monoclinic Si<sub>4</sub>Se<sub>5</sub>SO<sub>2</sub> in C2; r2SCAN meta-GGA; mean S–neighbor distance (2 nearest neighbors) 2.143 Å; mean Se–neighbor distance (2 nearest neighbors) 2.276 Å